compound, symmetry, case, theory, remark, surface energy [J/m²], observed
AuAg3 (001), "Pmmn, #59", film 10.0 angstroms in thickness, EAM (force field), -, 1.02, -
rock-salt HfC (001), -, film 13.9 angstroms in thickness, RPBE, doubtful: it includes the strain energy of another functional's geometry, 1.63, "HfC (phase not stated): mean surface energy 1.825 J/m² (1773 K, multiphase equilibrium)"
Sc2InN3, I4/mmm, "(110) surface, 6.7 Å film", LDA (VWN), doubtful: it includes the strain energy of another functional's geometry, 1.26, -
Al6As5P (10-10), "P31m, #157", film 12.0 angstroms in thickness, SCAN, doubtful: it includes the strain energy of another functional's geometry, 0.81, -
high-temperature clinoenstatite (MgSiO3), "C2/c, #15", "(001) slab, film 9.8 angstroms in thickness", MACE-MPA-0 (machine-learned potential), -, 1.07, -
NiFe (001), "Pmma, #51", film 12.9 angstroms in thickness, DFT-PBEsol, -, 2.41, -
BaHgPb, C2/m, "(001) surface, 18.3 Å film", PET-OMAD-S (machine-learned potential), -, 0.38, -
PdAuSn8, C222, "(010) surface, 17.6 Å film", DFT-PBEsol, doubtful: it includes the strain energy of another functional's geometry, 0.51, -